DFT results

Task: estimate the LDA result for In2SSeTe [Cm, #8] (remark: doubtful: it includes the strain energy of another functional's geometry).
Answer: heat of formation -0.40 eV/atom

Task: estimate the r2SCAN+rVV10 result for NbPtS3Se [P3m1].
Answer: heat of formation -0.81 eV/atom

Task: estimate the r2SCAN+D3(BJ)-ATM result for AlZrZnSn [Pmmm, #47].
Answer: heat of formation -0.33 eV/atom

Q: What does PET-OMat-S (machine-learned potential) give for TaAlSn [Imma]?
A: The heat of formation is 0.07 eV/atom.